1. Cd₂BiBr in #187: PET-OMat-S (machine-learned potential) (remark: without LO-TO splitting) highest zone-center phonon frequency 94 cm⁻¹